DFT results

[GGA-PBE] tetragonal AlIn (No. 123) (remark: doubtful: the cell and its end members may not have kept one structure): mixing energy relative to Al and In in the Fm-3m structure = 175.4 meV per atom